{"formula": "VMo2C2", "sg": "R-3m", "xc": "r²SCAN", "bulk modulus K [GPa]": 293}